Computed values

crystal  space group  functional  energy of formation [eV/atom]
cubic Ti-Ta-Tc compound TiTaTc2  Fm-3m, no. 225  DFT-r2SCAN  -0.59
hexagonal potassium niobium telluride KNbTe2  P6_3/mmc, no. 194  r²SCAN+rVV10  -0.80